Q: What does r²SCAN+SOC give for Hg_Zn in cubic Zn2TiHf [No. 225] (substituted fraction x = 1/16)?
A: The density of states within about 0.4 eV of the Fermi level is 0.573 states/eV per atom.

Q: What does r²SCAN give for Si_C in hexagonal GaCrNbC [No. 186] (substituted fraction x = 1/8)?
A: The density of states within about 0.4 eV of the Fermi level is 0.590 states/eV per atom.

Task: estimate the PBEsol result for monoclinic AlMg5Ca6 [No. 12].
Answer: density of states within about 0.4 eV of the Fermi level 0.747 states/eV per atom

Q: What does WC give for v_Sr⁰ (site 1 of 2) in trigonal Fe2ZrSr3O9 [No. 164] (periodic cell with 45 atoms)?
A: The density of states within about 0.4 eV of the Fermi level is 0.275 states/eV per atom, the spin polarisation near the Fermi level is -5.63 %, the net spin moment of the cell is 20.22 μB and the largest spin moment on one atom is 2.706 μB.

Task: estimate the HSEsol result for triclinic Ru7Nb6Ta [No. 2].
Answer: density of states within about 0.4 eV of the Fermi level 0.263 states/eV per atom

Task: estimate the r²SCAN result for a neutral Mo vacancy in Mo2Si [I4/mcm] (24-atom cell).
Answer: density of states within about 0.4 eV of the Fermi level 0.649 states/eV per atom

Task: estimate the vdW-DF-C09 result for cubic SnPtMg [No. 216].
Answer: density of states within about 0.4 eV of the Fermi level 0.423 states/eV per atom

Task: estimate the HSE06 result for Se_Sn⁰ in monoclinic SnIn2YSe4 [No. 10] (periodic cell with 32 atoms) (remark: doubtful: the cell's symmetry or starting geometry may have kept it from a lower structure).
Answer: density of states within about 0.4 eV of the Fermi level 0.186 states/eV per atom